At the HSE06-D3(BJ)//r2SCAN+rVV10 level, the reaction O-H* + HfCp(OMe)3 → O-Hf(C5H5)(OMe)2* + MeOH (HfCp(OMe)3 = (cyclopentadienyl)trimethoxohafnium) at a full inhibitor layer of (dimethylamino)trimethylsilane (bound by SiMe3(NMe2) + H* → SiC3H9* + C2H7N; 2.5 per nm²), less one molecule per cell, on amorphous HfO2 with 6.7 OH per nm² (1.19 nm² cell) (remark: not checked against measurements; one patch of a glass that a learned potential made) shows a saddle-point energy relative to the isolated reactants of -0.84 eV, a barrier height measured from the adsorbed state of 0.84 eV, a transition-state energy difference between the inhibited and uninhibited surfaces (inhibited − uninhibited, each at its best site) of 1.09 eV and a ΔE_rxn (separated reactants → separated products) of -0.44 eV.

At the r2SCAN+rVV10 level, the reaction Ir(acac)3 → IrC5H7O2* + C5H7O2* + C5H7O2* (in which further bonds part too; Ir(acac)3 = tris(acetylacetonato)iridium) on pristine TiN(100) (cell footprint 1.78 nm²) (remark: this method missed its lab check on barriers; a structure isn't fully relaxed) shows a saddle-point energy relative to the isolated reactants of -3.56 eV.

At the optB88-vdW//r2SCAN+rVV10 level, the reaction Hf(MeCp)2Me2 → C14H19Hf* + H* (by C-H scission; Hf(MeCp)2Me2 = dimethylbis(methylcyclopentadienyl)hafnium) at a full inhibitor layer of aniline (bound by aniline → C6H6N* + ½ H2; 2.7 per nm²) on bare W(110) (1.48 nm² cell) (remark: not checked against measurements) shows a saddle-point energy relative to the isolated reactants of 0.55 eV, a barrier height measured from the adsorbed state of 1.58 eV, a transition-state energy difference between the inhibited and uninhibited surfaces (inhibited − uninhibited, each at its best site) of 2.21 eV and a reaction energy to the adsorbed products, relative to the separated reactants of -0.20 eV.

At the r2SCAN+rVV10 level, the reaction MoCl5 → MoCl4* + Cl* at a full inhibitor layer of ethanol (bound by EtOH → C2H5O* + H*; 5.1 per nm²), less one molecule per cell, on clean TiSi2(001) with the C54 structure (cell footprint 1.57 nm²) (remark: not checked against measurements; the inhibitors move aside, over an unknown barrier; the slab has a lower form; the top may be a constrained point on the way into the layer) shows a saddle-point energy relative to the isolated reactants of -1.23 eV and a transition-state energy difference between the inhibited and uninhibited surfaces (inhibited − uninhibited, each at its best site) of 6.03 eV.

According to optB88-vdW//r2SCAN+rVV10, the reaction Ru(tmm)(CO)3 → Ru(tmm)(CO)2* + CO* (Ru(tmm)(CO)3 = tricarbonyl(trimethylenemethane)ruthenium) at a full inhibitor layer of dichlorodimethylsilane (bound by SiMe2Cl2 → SiC2H5Cl2* + ½ H2; 2.5 per nm²), less one molecule per cell, on clean (0001) facet of Ru (cell footprint 1.57 nm²) (remark: not checked against measurements; the inhibitors move aside, over an unknown barrier) has a saddle-point energy relative to the isolated reactants of -3.48 eV, a transition-state energy difference between the inhibited and uninhibited surfaces (inhibited − uninhibited, each at its best site) of -0.33 eV and a reaction energy to the adsorbed products, relative to the separated reactants of -3.55 eV.

According to optB88-vdW//r2SCAN+rVV10, the reaction Hf(NMe2)4 → Hf(NMe2)3* + NMe2* (Hf(NMe2)4 = tetrakis(dimethylamido)hafnium) at a full inhibitor layer of acetic acid (bound by AcOH → C2H3O2* + ½ H2; 7.2 per nm²) on clean (111) facet of Pt (cell footprint 1.67 nm²) (remark: not checked against measurements; a surface atom is drawn up, over an unknown barrier; from a constrained structure, not a true saddle; the inhibitors move aside, over an unknown barrier) has a saddle-point energy relative to the isolated reactants of 1.53 eV, a barrier height measured from the adsorbed state of 2.26 eV and a transition-state energy difference between the inhibited and uninhibited surfaces (inhibited − uninhibited, each at its best site) of 4.20 eV.

At the rev-vdW-DF2//r2SCAN+rVV10 level, the reaction Ru(tmm)(CO)3 → Ru(tmm)(CO)2* + CO (Ru(tmm)(CO)3 = tricarbonyl(trimethylenemethane)ruthenium) at a full inhibitor layer of 3-hexyne (bound by hexyne + H* → C6H11*; 2.8 per nm²) on wurtzite CoO(0001) with 5.7 bridging OH per nm² (a model of cobalt's native oxide) (1.40 nm² cell) (remark: not checked against measurements; from a constrained structure, not a true saddle; this method nearly closes the oxide's gap) shows a saddle-point energy relative to the isolated reactants of 3.91 eV, a barrier height measured from the adsorbed state of 4.22 eV and a transition-state energy difference between the inhibited and uninhibited surfaces (inhibited − uninhibited, each at its best site) of 3.00 eV.

At the optB88-vdW//r2SCAN+rVV10 level, the reaction [C6H6N]* + CoCp(CO)2 → C5H5* + [C6H6N]Co(CO)2 (CoCp(CO)2 = dicarbonyl(cyclopentadienyl)cobalt) at a full inhibitor layer of aniline (bound by aniline → C6H6N* + ½ H2; 5.4 per nm²) on bare Cu(111) (1.48 nm² cell) (remark: not checked against measurements; the top may be a constrained point on the way into the layer) shows a saddle-point energy relative to the isolated reactants of 7.05 eV.

According to r2SCAN+rVV10, the reaction N-H* + Hf(NMe2)4 → N-Hf(NMe2)3* + HNMe2 (Hf(NMe2)4 = tetrakis(dimethylamido)hafnium) at a full inhibitor layer of phenol (bound by phenol → C6H5O* + H*; 1.7 per nm²), less one molecule per cell, on amorphous Si3N4 film surface with NH2 and NH site densities of 4.3 and 4.3 nm⁻², respectively (cell footprint 1.16 nm²) (remark: not checked against measurements; its edge-sharing tetrahedra may be unusually reactive; one patch of a glass that a learned potential made; the slab has a lower form) has a saddle-point energy relative to the isolated reactants of -0.76 eV, a barrier height measured from the adsorbed state of 0.36 eV, a transition-state energy difference between the inhibited and uninhibited surfaces (inhibited − uninhibited, each at its best site) of 0.15 eV, a reaction energy to the adsorbed products, relative to the separated reactants of -1.36 eV and a ΔE_rxn (separated reactants → separated products) of -1.16 eV.

According to HSE06-D3(BJ)//r2SCAN+rVV10, the reaction O-H* + NiCp2 → O-Ni(C5H5)* + CpH (NiCp2 = bis(cyclopentadienyl)nickel) at a full inhibitor layer of (dimethylamino)trimethylsilane (bound by SiMe3(NMe2) + H* → SiC3H9* + C2H7N; 0.7 per nm²) on SiOCH model surface of methylated a-SiO2 (2.8 Si-CH3/nm², 1.4 OH/nm²) (cell footprint 1.45 nm²) (remark: not checked against measurements; one patch of a glass that a learned potential made; the slab may have a lower form) has a saddle-point energy relative to the isolated reactants of 1.16 eV, a barrier height measured from the adsorbed state of 1.82 eV, a transition-state energy difference between the inhibited and uninhibited surfaces (inhibited − uninhibited, each at its best site) of 0.97 eV, a reaction energy to the adsorbed products, relative to the separated reactants of 0.60 eV and a ΔE_rxn (separated reactants → separated products) of 0.77 eV.

At the optB88-vdW//r2SCAN+rVV10 level, the reaction RuCp2 → Ru(C5H5)* + C5H5* (RuCp2 = bis(cyclopentadienyl)ruthenium) on bare NiSi(010) slab cut from the Pnma cell with b as its shortest edge (cell footprint 1.13 nm²) (remark: r2SCAN+rVV10 missed its lab check on barriers; a higher saddle may lie on the way; a structure isn't fully relaxed; crowded by its periodic images; the path was followed in a higher electronic state; the slab has a lower form) shows a saddle-point energy relative to the isolated reactants of -0.61 eV.

According to r2SCAN+rVV10, the reaction Ta(NtBu)(NMe2)3 → C10H26N4Ta* + H* (by C-H scission; Ta(NtBu)(NMe2)3 = (tert-butylimido)tris(dimethylamido)tantalum) at a full inhibitor layer of butanethiol (bound by BuSH → C4H9S* + ½ H2; 5.9 per nm²) on clean (110) facet of Mo (cell footprint 1.54 nm²) (remark: not checked against measurements; from a constrained structure, not a true saddle; the inhibitors move aside, over an unknown barrier) has a saddle-point energy relative to the isolated reactants of 5.89 eV, a barrier height measured from the adsorbed state of 6.55 eV and a transition-state energy difference between the inhibited and uninhibited surfaces (inhibited − uninhibited, each at its best site) of 9.39 eV.